Simulation summary

Compound & System & Theory & Electronic energy difference E(quartet) − E(doublet) [eV] \\
\hline
gaseous IrFCl2⁻ & doublet, anion of: dichlorofluoroiridium & B2GP-PLYP-D3(BJ)//ωB97X-D3(BJ) & 0.18 \\
gaseous RuOCl2⁻ & doublet, anion of: dichlorooxoruthenium & B2GP-PLYP-D3(BJ)//ωB97X-D3(BJ) & 0.26 \\
gaseous Ru(OAc)2⁻ & doublet, anion of: bis(acetato)ruthenium & PBE0-D3(BJ)//ωB97X-D3(BJ) & 0.05 \\
gaseous ZrMe2⁻ & doublet, anion of: dimethylzirconium & r2SCAN-D4//ωB97X-D3(BJ) & 0.23 \\